Simulation summary

tetragonal SnCdSe2 (tin cadmium selenide) (P4/mmm), gallium at the cadmium position (Ga_Cd), 1-in-8 replacement
functional: r2SCAN
mean density of states in a window of roughly ±0.4 eV centred on E_F: 0.171 states/eV per atom

orthorhombic AlGaIn4N8Sc2 (Amm2)
functional: PBE
remark: doubtful: the cells may differ in a second way, such as a distortion that only some of them made, so their differences needn't come from the stated change
atomic volume: 12 Å³ per atom

MgSn3O4 (Amm2)
functional: MACE-MPA-0+D3(BJ) (machine-learned potential)
remark: without LO-TO splitting
maximum zone-center phonon frequency (no LO-TO splitting): 538 1/cm

WC-type HfS
functional: optB88-vdW
mean density of states in a window of roughly ±0.4 eV centred on E_F: 0.102 states/eV per atom

trigonal C2Pb3Si (P3m1)
functional: PET-OMat-S (machine-learned potential)
remark: doubtful: it includes the strain energy of another functional's geometry
formation energy per atom: 0.8 eV per atom

ZrTiSnSe6, sheet
functional: r2SCAN
mean density of states in a window of roughly ±0.4 eV centred on E_F: 0.104 states/eV per atom

zinc-blende AlP (F-43m)
functional: GFN1-xTB (tight binding)
G_H: 36.68 GPa
VRH Young's modulus: 92.86 GPa
elastic stiffness c11: 99.19 GPa
elastic stiffness c12: 49.50 GPa
elastic stiffness c44: 47.64 GPa
frequency of the highest optical mode at Γ in the computed cell: 368.5 1/cm

α-LiAlO2 (R-3m), (11-20) surface, 5.7 Å film
functional: PBE
surface formation energy: 1.9 J m⁻²